DFT results

[hybrid DFT (HSE06)] trigonal MoWSTe₃ (P3m1, trigonal): theoretical largest gap near E_F = 0.245 eV, theoretical ε(lowest unoccupied) − ε(highest occupied) = 0.245 eV
[hybrid DFT (HSE06)] monoclinic VCoO₄ (C2/m, monoclinic), Sn_V center, substituted fraction x = 1/6: theoretical largest gap near E_F = 2.158 eV, theoretical ε(lowest unoccupied) − ε(highest occupied) = 2.158 eV, net spin magnetization integrated over the cell = 1 Bohr magnetons, maximum local spin moment = 0.567 Bohr magnetons
[DFT (PBEsol)] Ga7P6As (Cm), neutral As-on-P antisite (site 6 of 6), 28-atom cell (remark: doubtful: it relaxed to a cell whose proportions differ from the given one's by over 8%): theoretical largest gap near E_F = 1.360 eV, theoretical ε(lowest unoccupied) − ε(highest occupied) = 1.360 eV
[PBE0] rhombohedral Te₄O₉ (R3̄, rhombohedral), Cd_Te center (6-fold site), substituted fraction x = 1/8 (remark: doubtful: a missing or small moment may come from starting with too little spin, or none): theoretical largest gap near E_F = 2.667 eV, theoretical ε(lowest unoccupied) − ε(highest occupied) = 0.000 eV
[hybrid DFT (HSE06)] monoclinic Ga₈N₇P (Cm, monoclinic), V_N⁰ center (site 2 of 5), calculated in a cell of 32 atoms: theoretical largest gap near E_F = 0.912 eV, theoretical ε(lowest unoccupied) − ε(highest occupied) = 0.000 eV
[HISS] ilmenite-type ZnTiO3 (R-3), Ni substituting for Zn, 25% Ni: theoretical largest gap near E_F = 5.313 eV, theoretical ε(lowest unoccupied) − ε(highest occupied) = 5.313 eV, net spin magnetization integrated over the cell = 2 Bohr magnetons, maximum local spin moment = 1.771 Bohr magnetons; vs experimental value: undoped ZnTiO3 (R-3): band gap 3.1 eV
[hybrid DFT (HSE06)] rhombohedral HgMgO₂ (R3̄m, rhombohedral): theoretical largest gap near E_F = 3.581 eV, theoretical ε(lowest unoccupied) − ε(highest occupied) = 3.581 eV
[DFT (r2SCAN)] monoclinic EuI₂, Te_I center (4-fold site), substituted fraction x = 1/16: theoretical largest gap near E_F = 1.867 eV, theoretical ε(lowest unoccupied) − ε(highest occupied) = 0.000 eV
[GW (G0W0@r2SCAN)] trigonal SnMg₄SiO₈ (P3m1, trigonal), V_O⁰ center (site 4 of 4), calculated in a cell of 42 atoms: theoretical largest gap near E_F = 4.607 eV, theoretical ε(lowest unoccupied) − ε(highest occupied) = 4.607 eV
[HISS] orthorhombic TaGaBa₄O₈ (Cmmm, orthorhombic), Rb_Ba center (site 1 of 2), 25% Rb substitution: theoretical largest gap near E_F = 2.531 eV, theoretical ε(lowest unoccupied) − ε(highest occupied) = 2.451 eV, net spin magnetization integrated over the cell = 1 Bohr magnetons, maximum local spin moment = 0.880 Bohr magnetons
[hybrid DFT (HSE06)] KBr3 (R-3m), neutral K vacancy, 32-atom cell: theoretical largest gap near E_F = 3.014 eV, theoretical ε(lowest unoccupied) − ε(highest occupied) = 0.000 eV, net spin magnetization integrated over the cell = 1 Bohr magnetons, maximum local spin moment = 0.050 Bohr magnetons
[hybrid DFT (HSE06)] tetragonal Pt₄Ti₂HfSb₄ (I4̄2m, tetragonal), Ta_Ti center, substituted fraction x = 1/8 (remark: doubtful): theoretical largest gap near E_F = 0.622 eV, theoretical ε(lowest unoccupied) − ε(highest occupied) = 0.622 eV, net spin magnetization integrated over the cell = 1 Bohr magnetons, maximum local spin moment = 0.885 Bohr magnetons